Within N12-SX, Bi3SbP4S4 (P1) (remark: doubtful: it includes the strain energy of another functional's geometry) is found to have a mixing energy relative to SbPS and BiPS in the P1 structure of -24.91 meV/atom.